Task: estimate the DFT (LDA) result for the indium gallium aluminum oxide In2GaAlO6 (space group P-6m2, no. 187).
Answer: calculated direct gap E_g,dir 2.240 eV

Task: estimate the HSE06@PBE result for ordered Sn0.5Ge0.5Te (space group Cm, no. 8) (biaxially strained by -1% in the (100) plane) (remark: doubtful: the step to a band edge, which was taken from another method's bands, may not hold here).
Answer: calculated direct gap E_g,dir 0.377 eV

Task: estimate the LAK result for ordered Ge0.25Si0.75 (space group P3m1, no. 156).
Answer: calculated direct gap E_g,dir 1.523 eV

Task: estimate the HSE06@PBE result for ordered CdSe0.5Te0.5 (space group Pmn21, no. 31) ([001]–[100] shear strain: +6.75%).
Answer: calculated direct gap E_g,dir 0.956 eV

Task: estimate the DFT (LDA) result for Cu2AlGaS4 (space group P-3m1).
Answer: calculated direct gap E_g,dir 0.897 eV

Task: estimate the DFT-PBEsol result for K2Hg3Ge2S8 (space group C2, no. 5) (+3% uniaxial strain parallel to [100]).
Answer: calculated direct gap E_g,dir 2.030 eV

Q: What does rSCAN give for the cesium potassium lithium chloride Cs2KLiCl4 (space group P4mm, no. 99)?
A: The calculated direct gap E_g,dir is 4.579 eV.

Q: What does HSEsol give for ordered Zr0.25Ti0.75O2 (space group C222, no. 21)?
A: The calculated direct gap E_g,dir is 3.645 eV.